DFT results

Task: estimate the r²SCAN result for interstitial aluminum in bixbyite In$_2$O$_3$ (net charge +3 e).
Answer: d(Al–O) for the 2 closest O atoms 1.73 Å, k$_{stretch}$(Al–O) for the 2 nearest O atoms 18.7 eV/Å², d(Al–O) for the 3rd–4th nearest O atoms 1.77 Å and spring constant for stretching between aluminum and the 3rd to 4th closest oxygen atoms 14.4 eV/Å²

Task: estimate the r²SCAN result for Al on Ga's site in α-Ga2O3 [R-3c] (neutral).
Answer: d(Al–O) for the 3 closest O atoms 1.88 Å, k$_{stretch}$(Al–O) for the 3 nearest O atoms 4.9 eV/Å², aluminum–oxygen separation for the 4th to 6th closest neighbouring oxygen atoms 1.99 Å and bond-stretching force constant k between Al and its 4th through 6th closest O atoms 1.0 eV/Å²